DFT results

| formula | symmetry | case | method | remark | result |
|---|---|---|---|---|---|
| In₂Ga₅As₅Sb₂ | Cm, #8 | point defect Va_In[0] (next to 3 As and 1 Sb), 42-atom host supercell, chemical potentials taken from the elemental phases | DFT (PBEsol) | - | formation enthalpy 2.47 eV |
| Rh₆Al₂B | Fm3̄m, #225 | - | optB88-vdW | doubtful: it includes the strain energy of another functional's geometry | ΔE_f -0.47 eV per atom |
| ScHf₂Zr₄ | R3̄m, #166 | - | HSE06 hybrid DFT | - | density of states N(E) averaged over approximately E_F ± 0.2 eV 0.638 states/eV per atom |
| Sr3RuO6 | R-3 | - | r2SCAN+rVV10 | - | density of states N(E) averaged over approximately E_F ± 0.4 eV 0.363 states/eV per atom; near-E_F spin polarization 98.40 %; maximum local spin moment 1.307 μB |
| NiSi₂ (nickel disilicide) | Fm3̄m, #225 | point defect Rh_Ni, substituted fraction x = 1/8 | r2SCAN meta-GGA | - | density of states N(E) averaged over approximately E_F ± 0.4 eV 0.246 states/eV per atom |
| Mg₉In₂Sn | P4/mmm, #123 | point defect Va_Mg[0] (site 2 of 4), 24-atom host supercell, chemical potentials taken from the elemental phases | r2SCAN+D3(BJ) | - | formation enthalpy 0.95 eV |
| Se (elemental selenium) | P2₁2₁2₁, #19 | point defect Va_Se[0] (site 4 of 4), 32-atom host supercell, chemical potentials taken from the elemental phases | r2SCAN+D3(BJ) | - | formation enthalpy 0.18 eV |
| CaNi2In2 | C2/m | (010) surface, 9.9 Å film | HSE12s | doubtful: it includes the strain energy of another functional's geometry | specific surface energy 0.99 J m⁻² |
| ScAgZn₂(110) surface | Fm3̄m, #225 | slab thickness = 18.0 Å | r2SCAN meta-GGA | - | vacuum work function 3.96 eV |
| TiTa2Mo6 | P-31m | - | DFT-LDA | - | density of states N(E) averaged over approximately E_F ± 0.4 eV 0.690 states/eV per atom |
| InGa₃N₂As₂(010) surface | Cm, #8 | slab thickness = 9.0 Å | HSE03 | - | ionisation energy 4.72 eV |
| Mg₄In₃ | P6₃/m, #176 | - | r2SCAN+SOC | doubtful: it includes the strain energy of another functional's geometry | ΔE_f -0.09 eV per atom |